Calculated properties

At the r2SCAN+rVV10//rev-vdW-DF2 level, CH2CHI(ads) on Pt(111) (remark: the same calculation in rev-vdW-DF2 missed its lab check on binding energies) shows a harmonic ΔG_ads at 200 °C, 10 Pa of -1.26 eV, a harmonic ΔG_ads at 300 °C, 10 Pa of -0.98 eV and a harmonic ΔG_ads at 400 °C, 10 Pa of -0.70 eV.

At the rev-vdW-DF2 level, SiHBr3 adsorbed on Si/Ti-terminated C54-TiSi2(131) (axes a < b < c) (remark: this method missed its lab check on binding energies; some starts fell apart, so it may be short-lived) shows a harmonic ΔG_ads at 200 °C, 10 Pa of 0.02 eV, a harmonic ΔG_ads at 300 °C, 10 Pa of 0.27 eV and a harmonic ΔG_ads at 400 °C, 10 Pa of 0.52 eV.

According to optB88-vdW//rev-vdW-DF2, cyclo[C(CH2CH3)(SiH3)CHCHCHCH] adsorbed on Si-terminated NiSi2(111) (remark: the same calculation in rev-vdW-DF2 missed its lab check on binding energies) has a harmonic ΔG_ads at 200 °C, 10 Pa of 0.46 eV, a harmonic ΔG_ads at 300 °C, 10 Pa of 0.76 eV and a harmonic ΔG_ads at 400 °C, 10 Pa of 1.05 eV.

According to r2SCAN+rVV10//rev-vdW-DF2, Al(C2H5)2Cl adsorbed on Al/Ni-terminated NiAl(110) (remark: the same calculation in rev-vdW-DF2 missed its lab check on binding energies) has a harmonic ΔG_ads at 200 °C, 10 Pa of -0.12 eV, a harmonic ΔG_ads at 300 °C, 10 Pa of 0.15 eV and a harmonic ΔG_ads at 400 °C, 10 Pa of 0.42 eV.

At the optB88-vdW//rev-vdW-DF2 level, HN(CH3)2 adsorbed on Si-terminated MnP-type RhSi(011) (axes b < a < c) (remark: the same calculation in rev-vdW-DF2 missed its lab check on binding energies) shows a harmonic ΔG_ads at 200 °C, 10 Pa of -0.31 eV, a harmonic ΔG_ads at 300 °C, 10 Pa of -0.06 eV and a harmonic ΔG_ads at 400 °C, 10 Pa of 0.19 eV.

At the r2SCAN+rVV10//rev-vdW-DF2 level, SiHCl3 adsorbed on Ru/Si-terminated CsCl-type RuSi(110) (remark: the same calculation in rev-vdW-DF2 missed its lab check on binding energies; some starts fell apart, so it may be short-lived) shows a harmonic ΔG_ads at 200 °C, 10 Pa of 0.67 eV, a harmonic ΔG_ads at 300 °C, 10 Pa of 0.91 eV and a harmonic ΔG_ads at 400 °C, 10 Pa of 1.14 eV.

At the rev-vdW-DF2 level, atomic bromine adsorbed on tetragonal MoSi2(112) with Si termination (remark: this method missed its lab check on binding energies) shows a harmonic ΔG_ads at 200 °C, 10 Pa of -2.28 eV, a harmonic ΔG_ads at 300 °C, 10 Pa of -2.07 eV and a harmonic ΔG_ads at 400 °C, 10 Pa of -1.87 eV.

According to rev-vdW-DF2, AlH3(N(CH3)3)(ads) on Mo(110) (remark: this method missed its lab check on binding energies; some starts fell apart, so it may be short-lived) has a harmonic ΔG_ads at 200 °C, 10 Pa of -2.21 eV, a harmonic ΔG_ads at 300 °C, 10 Pa of -1.94 eV and a harmonic ΔG_ads at 400 °C, 10 Pa of -1.67 eV.